Calculated properties

Zr4N [Pm-3m] | DFT-PBEsol | bulk modulus 144 GPa
Be1 S2 Zn1 [I-42d, No. 122] | DFT-PBEsol | computed band gap 3.0 eV
W2B (ditungsten boride) [I4/mcm, No. 140], under uniaxial strain of +4.5% in the [100] direction | WC | density of states within about 0.2 eV of the Fermi level 0.582 states/eV per atom
Br2 H4 Mo1 Rb2 [I4/mmm, No. 139] | DFT-HSE06 | computed band gap 0.0 eV
Ca1 La1 Pt1 [Cmcm, No. 63] | DFT-PBEsol (remark: without LO-TO splitting) | highest zone-center phonon 181 cm-1
Ca3In2Sn [Cmmm] | DFT-HSE06 | bulk modulus 36 GPa
Br2 Cl1 Cs3 [P-3m1, No. 164] | MACE-MPA-0 (machine-learned potential) | shear modulus (Hill average) 4.85 GPa | Young's modulus (Hill average) 12.73 GPa | elastic constant C11 17.66 GPa | elastic constant C12 7.37 GPa | elastic constant C13 9.05 GPa | elastic constant C33 15.13 GPa
Al1 Mo1 Ni1 Ru1 [F-43m, No. 216] | PET-OMat-S (machine-learned potential) (remark: without LO-TO splitting) | highest zone-center phonon 295 cm-1
Au1 In1 Sn2 [P4/mmm, No. 123] | DFT-r2SCAN | formation energy 0.1 eV/atom
Nb1 Pt3 [P63/mmc, No. 194] | DFT-PBEsol | formation energy -0.7 eV/atom
MgGeP2 [I-42d], at 1.5 GPa | MACE-MPA-0 (machine-learned potential) | lowest optical phonon at the zone centre (negative if imaginary) 102.8 cm⁻¹
Bi2 O4 Sr3 Te2 [R-3m, No. 166] | r2SCAN+D3(BJ) | formation energy -1.8 eV/atom
In2S [P-3m1] | PET-OMAD-S (machine-learned potential) | volume 25 Å³/atom
Cd4MnSe2Te3 [Imm2] | DFT-r2SCAN (remark: not the ground state) | largest spin moment on one atom 4.553 μB
ScLaPt2Al2 [P-3m1], at 8 GPa | DFT-r2SCAN | lowest optical phonon at the zone centre (negative if imaginary) 80.56 cm⁻¹
Cu3 Pt1 Rh2 [P3m1, No. 156], using the Ru3Rh2Pt cell parameters | DFT-r2SCAN | resistivity times mean free path, ρλ (mean over directions) 8.273 10⁻¹⁶ Ω m² | resistivity times mean free path, ρλ (in the basal plane) 7.065 10⁻¹⁶ Ω m² | resistivity times mean free path, ρλ (along c) 12.57 10⁻¹⁶ Ω m²
Ga5 P3 Se3 [Pmm2, No. 25] | DFT-HSE06 | computed band gap 1.6 eV
super-Cmcm indium antimonide, under uniaxial strain of -1.2% in the [001] direction | DFT-r2SCAN (remark: doubtful: it relaxed to a cell whose proportions differ from the given one's by over 8%) | lowest optical phonon at the zone centre (negative if imaginary) 17.02 cm⁻¹
Si2 Ta1 V1 [P2/m, No. 10] | PET-OMAD-S (machine-learned potential) | bulk modulus 172 GPa
Ge2 La1 Y1 [Amm2, No. 38] | DFT-PBEsol | volume 24 Å³/atom
chalcopyrite zinc silicon nitride, under 5 GPa | DFT-HSE06 | computed smallest direct gap 4.832 eV
CaCd4Se4Te [Cm] | DFT-r2SCAN | formation energy -0.9 eV/atom
Ni1 Ru1 W2 [Pmm2, No. 25], under uniaxial strain of -1% in the [001] direction | DFT-PBEsol | lowest optical phonon at the zone centre (negative if imaginary) 76.75 cm⁻¹
PdNi2Al [P4/mmm] | DFT-HSE06 | density of states within about 0.2 eV of the Fermi level 0.235 states/eV per atom | spin polarisation near the Fermi level 7.12 % | largest spin moment on one atom 0.773 μB
Al9 Nb2 Ti1 [Fmmm, No. 69], under 10 GPa | DFT-HSE06 | computed band gap 0.0 eV
Rb1 Te1 Tl1 [R3m, No. 160] | vdW-DF-C09 | electron effective mass 0.36 m_e
ordered Cd0.5Hg0.5Se0.25S0.75 [C2, No. 5] | PET-MAD-S 1.6 (machine-learned potential) | lowest optical phonon at the zone centre (negative if imaginary) 24.08 cm⁻¹
Sn1 Ti2 V1 [P4/mmm, No. 123], using the Ti2TaSn cell parameters | DFT-r2SCAN | resistivity from phonons at 300 K (in the basal plane) 62.19 μΩ cm | resistivity from phonons at 300 K (along c) 63.44 μΩ cm | electron-phonon coupling constant λ 0.653 | electrons' mean free path at 300 K 2.429 nm
Au1 B2 Nb2 [Cmmm, No. 65] | PET-OMAD-S (machine-learned potential) | volume 13 Å³/atom
Au5 Mo1 [P2/m, No. 10] | DFT-r2SCAN | lattice constant a 4.284 Å | lattice constant b 4.076 Å | lattice constant c 6.414 Å | density 17.00 g/cm³ | mean distance to the nearest neighbour 2.847 Å | mean distance from Mo to its 12 nearest neighbours 2.909 Å
ordered NaBr0.5Cl0.5 [Cmmm, No. 65] | DFT-PBEsol | lattice constant a 10.54 Å | lattice constant b 11.03 Å | lattice constant c 4.613 Å | density 2.000 g/cm³ | mean distance to the nearest neighbour 2.710 Å
Ga4 O7 Sr1 [C2/c, No. 15], under uniaxial strain of +0.8% in the [001] direction | MACE-MPA-0+D3(BJ) (machine-learned potential) | lowest optical phonon at the zone centre (negative if imaginary) 68.51 cm⁻¹